{"formula": "ordered Zr₀.₅Ti₀.₅SSe", "sg": "P3m1", "case": "(0001) biaxial strain, ε = -3%", "xc": "PBE+D3(BJ)", "lowest Γ-point phonon frequency excluding acoustic modes (imaginary reported as negative) [cm⁻¹]": 36.95}
{"formula": "Sr₂MnVO₆", "sg": "P4/mmm", "case": "constrained to the Ca₂MnVO₆ lattice", "xc": "DFT (PBEsol)", "density of states N(E) averaged over approximately EF ± 0.2 eV [states/eV per atom]": 0.199, "spin polarization P close to the Fermi level [%]": -24.68, "maximum local spin moment [μB]": 2.683}
{"formula": "barium nickel tungstate", "sg": "Fm3̄m", "xc": "DFT (PBEsol)", "E_form [eV/atom]": -2.37}
{"formula": "BaAl2PbO6", "sg": "R32", "case": "at 6 GPa", "xc": "DFT (PBE)", "average volume per atom [Å3/atom]": 11.3}